Simulation summary

Task: estimate the DFT-r2SCAN result for the (010) iridium(III) sulfide surface (space group Pbcn) (terminated by S over 2 S).
Answer: surface energy per unit area 1.46 J/m2

Q: What does DFT-r2SCAN give for the (010) surface of SrPdIn4 (space group Cmcm) (ending in half a plane of In over In)?
A: The surface energy per unit area is 0.76 J/m2.

Q: What does DFT-r2SCAN give for the (100) Hf₄NiP surface (space group P4/mcc) (terminated by half a plane of P over Hf)?
A: The surface energy per unit area is 1.99 J/m2.

Q: What does DFT-r2SCAN give for the (112̄2) silica surface (space group P6₂22) (terminated by O over Si)?
A: The surface energy per unit area is 2.50 J/m2.
Experiment gives SiO2 (phase not stated) a mean surface energy of 0.3 J/m².

Q: What does DFT-r2SCAN give for the (011̄5) SmCuO₂ surface (space group R3̄m) (terminated by half a plane of SmO₂ over Cu)?
A: The surface energy per unit area is 1.10 J/m2.

Task: estimate the DFT-r2SCAN result for the (100) beta-La₂WO₆ surface (terminated by half a plane of La₄O₂ over 4 O).
Answer: surface energy per unit area 0.87 J/m2

Q: What does DFT-r2SCAN give for the (001) surface of Ag3Sn (space group I4/mmm) (ending in half a plane of AgSn over 2 Ag)?
A: The surface energy per unit area is 0.89 J/m2.

Q: What does DFT-r2SCAN give for the (100) TaRuRhZn surface (space group F4̄3m) (terminated by half a plane of TaZn over RuRh)?
A: The surface energy per unit area is 3.11 J/m2.

Task: estimate the DFT-r2SCAN result for the (011̄2) zinc hexafluorogermanate surface (space group R3̄) (terminated by F over 2 F).
Answer: surface energy per unit area 0.41 J/m2

Q: What does DFT-r2SCAN give for the (0001) Sc₈C₃N surface (space group R3̄m) (terminated by 4 Sc over C₃N)?
A: The surface energy per unit area is 1.31 J/m2.

Q: What does r²SCAN+rVV10 give for the (0001) K₄HgAs₂ surface (space group R3̄m) (terminated by K over As)?
A: The surface energy per unit area is 0.22 J/m2.

Q: What does DFT-r2SCAN give for the (100) Pd₅GaP surface (space group P4/mmm) (terminated by half a plane of Pd₂Ga over Pd₃P)?
A: The surface energy per unit area is 1.48 J/m2.

Q: What does DFT-r2SCAN give for the (111̄) Ta₅Se₈ surface (space group C2/m) (terminated by Se over Se and TaSe₂)?
A: The surface energy per unit area is 0.38 J/m2.

Task: estimate the DFT-r2SCAN result for the (110) surface of Cu2MoO4 (space group Fddd) (ending in O over Cu2MoO2).
Answer: surface energy per unit area 0.27 J/m2

Q: What does DFT-r2SCAN give for the (001) surface of CaCuP2O7 (space group P21/c) (ending in O over Ca)?
A: The surface energy per unit area is 0.83 J/m2.

Q: What does r²SCAN+rVV10 give for the (001) Ba₃Bi₂Se₆ surface (space group C2/m) (terminated by half a plane of Se over Bi)?
A: The surface energy per unit area is 0.52 J/m2.

Task: estimate the r²SCAN+rVV10 result for the (0001) PtP₂O₆F₂ surface (space group P3̄) (terminated by F over P).
Answer: surface energy per unit area 0.12 J/m2

Task: estimate the r²SCAN+rVV10 result for the (011) Sc₂TeS₂ surface (space group Immm) (terminated by S over Sc).
Answer: surface energy per unit area 0.52 J/m2

Q: What does DFT-r2SCAN give for the (001) matlockite-type lanthanum oxychloride surface (terminated by Cl over La)?
A: The surface energy per unit area is 0.24 J/m2.

Q: What does DFT-r2SCAN give for the (110) Pd₃In surface (space group Pm3̄m) (terminated by half a plane of Pd over PdIn)?
A: The surface energy per unit area is 1.45 J/m2.

Task: estimate the DFT-r2SCAN result for the (210) NiAsSe surface (space group P2₁3) (terminated by Se (out of AsSe) over half a plane of Ni, As (out of AsSe) and Ni).
Answer: surface energy per unit area 0.81 J/m2

Task: estimate the DFT-r2SCAN result for the (111) FeAl₂ surface (space group Fddd) (terminated by Al over Al and Fe).
Answer: surface energy per unit area 1.92 J/m2

Q: What does DFT-r2SCAN give for the (100) ordered Hf₀.₅Zr₀.₅O₂ surface (space group P4/nbm) (terminated by 2 O over HfZr)?
A: The surface energy per unit area is 1.62 J/m2.

Task: estimate the DFT-r2SCAN result for the (113) Co₃Ni₈ surface (space group C2/m) (terminated by Co₃Ni₈ over Co₃Ni₈).
Answer: surface energy per unit area 2.20 J/m2